Simulation summary

At the DFT-PBEsol level, NaTlZn₂H₆ [P4/mmm, No. 123] (at 5 GPa) shows a volume of 9.7 Å³/atom.
According to MACE-MPA-0 (machine-learned potential), Cr₂MoN₃ [Immm, No. 71] has a lowest optical phonon at the zone centre (negative if imaginary) of -129.9 cm⁻¹.